First-principles data

formula & space group & functional & result \\
\hline
GaHf$_{2}$Te$_{4}$ & C2/m, #12 & r2SCAN+rVV10 & average Bader volume per Ga atom 23.2 Å^3; average Bader volume per Hf atom 15.2 Å^3; average Bader volume per Te atom 39.6 Å^3 \\
ZnAl & P4/nmm & r²SCAN & spectral position of the reflectivity minimum 650 nm; reflectivity at the dip 74 % \\